Computed values

Ti5Mn4In [P4/mmm] | DFT (r2SCAN) | ε_2 at 0.5 eV excluding the intraband (Drude) term: 52 | ε_2 at 0.75 eV excluding the intraband (Drude) term: 41 | ε_2 at 1 eV excluding the intraband (Drude) term: 38 | ε_2 at 1.25 eV excluding the intraband (Drude) term: 30 | ε_2 at 1.5 eV excluding the intraband (Drude) term: 24 | ε_2 at 2 eV excluding the intraband (Drude) term: 25